Computed values

When ordered Ga1.5Al0.5NAs(010) [Cm] (7.1 Å film) is calculated with DFT-r2SCAN, the mean nearest-neighbor separation is 2.015 angstrom, the extent of the slab's atomic coordinates along the surface normal is 6.613 angstrom and the smallest interatomic separation is 1.826 angstrom.
When the (110) surface of ScVFe2 intermetallic [P4/mmm] (4.1 Å film) is calculated with WC (remark: doubtful), the D(E) averaged from about 0.2 eV below to about 0.2 eV above E_F is 0.899 states/eV per atom, the spin polarization near E_F is -18.18 % and the maximum spin magnetic moment on a single atom is 1.763 μB.
We ran DFT-r2SCAN on Hf2Nb2VC5 (hafnium niobium vanadium carbide) [R-3m] and found that its D(E) averaged from about 0.4 eV below to about 0.4 eV above E_F is 0.308 states/eV per atom.
We ran DFT-HSE06 on the (110) surface of Cs2KNiF6 (cesium potassium nickel fluoride) [Fm-3m] (6.3 Å film) and found that its theoretical electronic band gap is 3.3 eV.
When niobium-site cadmium (Cd_Nb) in δ′-niobium nitride [P6_3/mmc] (1 in 18) is calculated with DFT-PBEsol, the substitutional energy is 4.7 eV.
When the (010) surface of Fe11Si (iron silicide) [Cmmm] (17.7 Å film) is calculated with DFT-r2SCAN, the vacuum work function is 4.8 eV.
When the (001) surface of ScSeS [C2/m] (5.0 Å film) is calculated with DFT-HSE06, the IP is 5.8 eV.
When Nb substituting for Hf in Hf2S [P63/mmc] (1 in 16) is calculated with LAK (remark: doubtful: it includes the strain energy of another functional's geometry), the substitutional energy is 1.0 eV.
We ran DFT-PBEsol on Li2AgI3 [Cmc21] and found that its volume is 32 Å³/atom.
When a neutral tellurium vacancy (V_Te) (site 1 of 4) in a sheet of ordered Sb2S0.5Se0.5Te2 (20-atom cell) is calculated with DFT (LDA), the theoretical HOMO-LUMO energy gap ΔE_HL is 0.135 eV.
We ran r2SCAN+SOC on Ag7Al intermetallic [I4/mmm] and found that its D(E) averaged from about 0.2 eV below to about 0.2 eV above E_F is 0.261 states/eV per atom.
When a neutral cobalt vacancy (V_Co) in TiCoSn intermetallic [P6_3/mmc] (36-atom cell, from the pure elements) is calculated with DFT-HSE06 (remark: doubtful: it includes the strain energy of another functional's geometry), the defect formation enthalpy ΔH_f is -0.1 eV.
When the (110) surface of W4B3 (tungsten boride) [C2/m] (11.8 Å film) is calculated with DFT-PBEsol, the D(E) averaged from about 0.2 eV below to about 0.2 eV above E_F is 0.483 states/eV per atom.
We ran DFT-r2SCAN on Ba2LaTaO6 [R-3] and found that its a is 6.155 angstrom and its cell parameter along the c axis is 14.81 angstrom.
We ran SOGGA on indium-site iron (Fe_In) in inverse perovskite InNTi3 (1 in 8) (remark: doubtful: the moment doesn't fit the electron count, so bands are partly filled on this k-mesh) and found that its net spin magnetization integrated over the cell is 3.222 μB and its maximum spin magnetic moment on a single atom is 2.146 μB.
When RbAlC2O6 [R-3] is calculated with DFT-HSE06, the theoretical largest spacing between adjacent energy levels near the Fermi level is 6.752 eV and the theoretical HOMO-LUMO energy gap ΔE_HL is 6.752 eV.